First-principles data

revTPSS predicts that NbV2 [Fd-3m] has a ρ of 7.24 g/cm³ and a total DOS at the Fermi energy of 1.82 per eV per atom.

r²SCAN gives Bi2KNi2SbZr2 [#156] a ρ of 7.27 g/cm³ and a cohesive energy of 4.17 eV per atom.

r²SCAN predicts that GeTe2 (germanium ditelluride) [#142] has a ρ of 4.92 g/cm³, a decomposition energy (negative if stable) of 17 meV atom⁻¹ and a cohesive energy of 2.83 eV per atom.

vdW-DF3-opt2 gives MgN2 [#166] a ρ of 2.81 g/cm³, a decomposition energy (negative if stable) of 156 meV atom⁻¹ and a total DOS at the Fermi energy of 0.32 per eV per atom.

revTPSS gives B2Ir3La [#191] a ρ of 14.94 g/cm³ and a total DOS at the Fermi energy of 0.39 per eV per atom.

r²SCAN gives Ga2Zr [#65] a ρ of 7.21 g/cm³, a decomposition energy (negative if stable) of 26 meV atom⁻¹, a cohesive energy of 4.41 eV per atom and a total DOS at the Fermi energy of 0.31 per eV per atom.

r²SCAN gives Fe3O3Se2Sr2 [#55] a ρ of 5.75 g/cm³, a decomposition energy (negative if stable) of 100 meV atom⁻¹ and a cohesive energy of 4.82 eV per atom.

r2SCAN+rVV10 predicts that As2BaBe2 [#139] has a ρ of 5.18 g/cm³, a decomposition energy (negative if stable) of -82 meV atom⁻¹ and a cohesive energy of 4.02 eV per atom.